## RuAl(110) (clean surface), C atom (bonded to H and 2 C, and to Ru of the surface; one of 2 alike) of intact adsorbed Pt(MeCp)Me3, adsorbed at an areal density of 1.00/nm²
r2SCAN ΔSCF on r2SCAN+rVV10 geometries results
remark: its lab check passed, but had no case like this; partly dissociated, with a bond stretched by over 18%; at best metastable, as a reacted form is lower
C 1s core-electron binding energy (CEBE) from E$_F$ on a scale anchored to one measured line: 283.75 eV